First-principles data

crystal & symmetry & system & method & result \\
\hline
NbMo & Fd-3m & - & HSE06 hybrid DFT & lowest zone-center optical phonon frequency (negative if imaginary) 214.5 cm⁻¹ \\
Mg4CuGa & I422 & - & r2SCAN meta-GGA & lowest zone-center optical phonon frequency (negative if imaginary) 123.4 cm⁻¹ \\
Ca2AgIn & Fm-3m & - & DFT-LDA & lowest zone-center optical phonon frequency (negative if imaginary) 68.07 cm⁻¹ \\
Ti4ZnInN2 & No. 187 & - & DFT (PBEsol) & lowest zone-center optical phonon frequency (negative if imaginary) 78.65 cm⁻¹; basal-plane resistivity due to electron-phonon scattering at 300 K 59.14 μΩ-cm; e-ph resistivity at 300 K (I ∥ c) 121.0 μΩ-cm; λ 0.578; electron mean free path at 300 K 4.389 nm \\
ZnSeF & No. 5 & +2.4% (001) biaxial strain, out-of-plane dimension fixed & MACE-MPA-0+D3(BJ) (machine-learned potential) & lowest zone-center optical phonon frequency (negative if imaginary) 78.08 cm⁻¹ \\
SrIrNiB2 & I-4m2 & - & MACE-MPA-0 (machine-learned potential) & lowest zone-center optical phonon frequency (negative if imaginary) 90.47 cm⁻¹ \\
ordered MoSi0.5Ge0.5 & No. 38 & - & DFT (PBEsol) & lowest zone-center optical phonon frequency (negative if imaginary) 141.1 cm⁻¹; λ 0.302; electron mean free path at 300 K 6.561 nm \\
LaSc2Ga2 & No. 139 & - & DFT (PBEsol) & lowest zone-center optical phonon frequency (negative if imaginary) 107.2 cm⁻¹; basal-plane resistivity due to electron-phonon scattering at 300 K 63.91 μΩ-cm; e-ph resistivity at 300 K (I ∥ c) 30.66 μΩ-cm; λ 0.305; electron mean free path at 300 K 4.449 nm \\
ZrZnGa2 & P4/mmm & - & HSE06 hybrid DFT & lowest zone-center optical phonon frequency (negative if imaginary) 127.9 cm⁻¹ \\
ordered Ge0.75Sn0.25Se0.25Te0.75 & No. 123 & - & r2SCAN meta-GGA & lowest zone-center optical phonon frequency (negative if imaginary) -125.1 cm⁻¹ \\
WRuAl & P3112 & - & HSE06 hybrid DFT & lowest zone-center optical phonon frequency (negative if imaginary) 80.48 cm⁻¹ \\
AgCuHgSnS4 & No. 82 & - & MACE-MPA-0 (machine-learned potential) & lowest zone-center optical phonon frequency (negative if imaginary) 35.59 cm⁻¹ \\